Task: estimate the r²SCAN-L result for Ti2PdAg [Fm-3m, #225].
Answer: mean density of states in a window of roughly ±0.2 eV centred on E_F 1.177 states/eV per atom, average v_F 2.624 10⁵ m/s, spin polarisation of the electronic states near the Fermi level 34.29 % and maximum local spin moment 0.780 Bohr magnetons

Q: What does GW (G₀W₀@r²SCAN) give for carbonyl sulfide (COS) [R3m, #160] (at a pressure of 1.5 GPa)?
A: The calculated minimum direct band gap is 8.456 eV.

Q: What does r²SCAN give for FeCoPtMn5 [Pmm2, #25] (at the lattice parameters of FeCoPtNi5)?
A: The magnetic moment is 2.38 Bohr magnetons per atom.

Task: estimate the PBEsol result for PtPd7 [Cmmm, #65] (uniaxially strained by +1.5% along [001]).
Answer: mean density of states in a window of roughly ±0.2 eV centred on E_F 2.085 states/eV per atom, elastic strain energy 0.870 meV per atom and uniaxial stress (tension positive) 1.533 GPa